Computed values

[r²SCAN+rVV10] barium strontium magnesium oxide Ba2SrMgO in P4/mmm, point defect Ca_Ba, substitution level 1/12: substitution energy = 0.00 eV
[PBEsol] Hf4C2SbTe in P-6m2, point defect Si_C, substitution level 1/8: substitution energy = 1.78 eV
[r²SCAN+D3(BJ)] hafnium zirconium tin selenide HfZr2SnSe8 in P-3m1, point defect Pb_Sn, substitution level 1/4: substitution energy = 1.07 eV
[PBEsol] Y4AsSe3 in I4/mmm, point defect S_Se (site 1 of 2), substitution level 1/12: substitution energy = -0.44 eV
[BEEF-vdW] vanadium cobalt germanide VCo6Ge in P4/mmm, point defect In_Ge, substitution level 1/4 (remark: doubtful: it includes the strain energy of another functional's geometry): substitution energy = 1.31 eV
[TM] zirconium manganese iron phosphide ZrMnFeP2 in I-4m2, point defect Sc_Zr, substitution level 1/5 (remark: doubtful: it includes the strain energy of another functional's geometry): substitution energy = -0.04 eV
[PET-MAD-S 1.6 (machine-learned potential)] Pt2NiAl3 intermetallic in P-4m2, point defect Pd_Pt, substitution level 1/8: substitution energy = 0.99 eV
[r2SCAN] titanium iridium germanide TiIrGe in P-62c, point defect Ga_Ge, substitution level 1/12: substitution energy = -0.15 eV
[r²SCAN+SOC] ordered ZnS0.5Se0.25Te0.25 in P3m1, point defect Br_Te (site 1 of 2), substitution level 1/8: substitution energy = 0.59 eV
[BEEF-vdW] MnFe4Pt3Ni2 intermetallic in C2/m, point defect Cu_Ni, substitution level 1/6 (remark: doubtful: it includes the strain energy of another functional's geometry): substitution energy = 0.30 eV
[PBEsol] HfTiCN in Pmm2, point defect Bi_Ti (next to 2 C and 4 N), substitution level 1/8: substitution energy = 7.12 eV
[r2SCAN] MoNi2Si2 in P4/mbm, As substituting for Si, 1 in 12: substitution energy = 1.43 eV